Compound & System & Method & Remark & Result \\
\hline
bare m-ZrO$_{2}$(001) surface & etch step *Zr + *OH + HF(g) → *Zr-F + H2O(g) (HF turning OH into H2O; once the site has reacted with 1 HF), A = 1.07 nm² per surface cell & HSE06-D3(BJ)//r²SCAN+rVV10 & not checked against measurements; a better way to the gas may need less; the surface is metastable, as it has a lower form & energy of the desorbed gaseous product relative to its adsorbed state 1.72 eV \\
OH-terminated α-cristobalite SiO$_{2}$(101) (4.9 single silanols/nm²) & etch step (*NH)2(*O)SiF + HF(g) + H2O(g) → (*NH)(*O)SiF2···*NH2 + H2O(g) (HF adding across the Si-N back bond, with H2O as the proton's relay; NH in place of two of the site's O neighbours), A = 1.63 nm² per surface cell & RPBE//r²SCAN+rVV10 & not checked against measurements; a better way to the gas may need less & energy of the desorbed gaseous product relative to its adsorbed state 0.22 eV \\
hydroxylated monoclinic HfO2(-111), with 2.3 terminal OH and 2.3 bridging OH per nm² & reaction O-H* + HfCp(NMe2)3 → O-Hf(C5H5)(NMe2)2* + HNMe2 (first ligand exchange), 1.31 nm² cell & HSE06-D3(BJ)//r²SCAN+rVV10 & not checked against measurements; includes a rearrangement after desorption; other bonds change too & energy needed to release the adsorbed product into the gas phase -0.26 eV \\
hydroxylated α-Al2O3(0001), with 15.3 bridging OH per nm² & reaction O-H* + CoCp2 → O-Co(C5H5)* + CpH (first ligand exchange), 1.37 nm² cell & RPBE//r²SCAN+rVV10 & not checked against measurements; includes a rearrangement after desorption; its electronic state is in doubt & energy needed to release the adsorbed product into the gas phase -1.43 eV \\
Cl-covered Si(001)-2×1 & reaction SiH4(g) + Cl* → H* + SiH3Cl(g) (exchange with a surface group; the two bonds swap partners) at a surface Ge atom next to Ge, 2.36 nm² cell & rev-vdW-DF2//r²SCAN+rVV10 & not checked against measurements; includes a rearrangement after desorption; other bonds change too & energy needed to release the adsorbed product into the gas phase -0.14 eV \\
Br-covered Ir(111) (1.0 Br atoms per nm² on the terrace) & etch step *Ir + *Br → IrBr(g) (the Ir is an adatom, and takes Br from the terrace), A = 1.02 nm² per surface cell & RPBE//r²SCAN+rVV10 & not checked against measurements; the open-shell product is less sure & energy of the desorbed gaseous product relative to its adsorbed state 4.09 eV; product desorption energy from the most stable adsorption geometry found 4.82 eV \\
F-covered Ru(0001) (4.0 F atoms per nm² on the terrace) & etch step *RuF3 + *F → RuF4(g) (the Ru is an adatom, and takes F from the terrace), A = 1.01 nm² per surface cell & rev-vdW-DF2//r²SCAN+rVV10 & not checked against measurements; a structure isn't fully relaxed; the open-shell product is less sure & energy of the desorbed gaseous product relative to its adsorbed state 3.86 eV; product desorption energy from the most stable adsorption geometry found 3.94 eV \\
H-covered Si(100)-(2×1) at 1 ML (one H per dimer atom) & reaction Si-H* + Hf(MeCp)2Me(OMe) → Si-Hf(MeCp)2(OMe)* + CH4 (ligand exchange on a hydrogen-ended surface), lateral cell area of 1.18 nm² & r²SCAN+rVV10 & not checked against measurements; includes a rearrangement after desorption & energy needed to release the adsorbed product into the gas phase -0.46 eV \\
Cl-covered Mo(110) (5.4 Cl atoms per nm² on the terrace) & etch step *MoCl3 + *Cl → MoCl4(g) (the Mo is an adatom, and takes Cl from the terrace), A = 1.12 nm² per surface cell & r²SCAN+rVV10 & not checked against measurements; a structure isn't fully relaxed; the open-shell product is less sure & energy of the desorbed gaseous product relative to its adsorbed state 5.02 eV \\
Cl-covered Si(001)-2×1, with one P atom just under the site & reaction SiH4(g) + Cl* → H* + SiH3Cl(g) (exchange with a surface group; the two bonds swap partners) at a surface Si atom, 2.36 nm² cell & RPBE//r²SCAN+rVV10 & not checked against measurements; includes a rearrangement after desorption & energy needed to release the adsorbed product into the gas phase -1.15 eV \\
β-Si3N4(0001) with 6.0 NH2 and 6.0 NH per nm² & reaction N-Ti(NMe2)3* + NH3 → N-Ti(NH2)(NMe2)2* + HNMe2 (co-reactant's ligand exchange; following N-H* + Ti(NMe2)4 → N-Ti(NMe2)3* + HNMe2; the grafted Ti is bonded to one NH of the surface), 1.50 nm² cell & ωB97M-V//r²SCAN+rVV10 with a CCSD(T) cluster correction & not checked against measurements; includes a rearrangement after desorption & energy needed to release the adsorbed product into the gas phase -0.17 eV \\
model Ru native oxide: disordered RuO$_{2}$ overlayer on Ru(0001), 3.8 OH per nm² & reaction O-H* + MoF6 → O-MoF5* + HF, slab cell with a surface area of 1.57 nm² & RPBE//r²SCAN+rVV10 & not checked against measurements; its electronic state is in doubt; one patch of a glass that a learned potential made; the reference surface relaxed to a lower form & energy cost of desorbing the volatile by-product 0.28 eV \\
unmodified anatase TiO$_{2}$(101) & etch step *Ti + *OH + HF(g) → *Ti-F + H2O(g) (HF turning OH into H2O; once the site has reacted with 1 HF), A = 1.16 nm² per surface cell & RPBE//r²SCAN+rVV10 & not checked against measurements; a better way to the gas may need less & energy of the desorbed gaseous product relative to its adsorbed state 0.18 eV \\
Ge(110) surface with Cl termination & reaction GeH4(g) + Cl* → GeH3* + HCl(g) (exchange with a surface group; the two bonds swap partners) at a surface Ge atom, lateral cell area of 1.36 nm² & RPBE//r²SCAN+rVV10 & not checked against measurements; a state may be no true minimum; includes a rearrangement after desorption; includes the strain of a crowded layer & energy needed to release the adsorbed product into the gas phase -2.91 eV \\
AlN(10$\bar{1}$0) surface terminated by one NH$_{2}$ per top-layer Al and one H per top-layer N & reaction N-H* + AlMe3 → N-AlMe2* + CH4 (first ligand exchange), lateral cell area of 0.93 nm² & r²SCAN+rVV10 & not checked against measurements; includes a rearrangement after desorption; other bonds change too & energy needed to release the adsorbed product into the gas phase -0.05 eV \\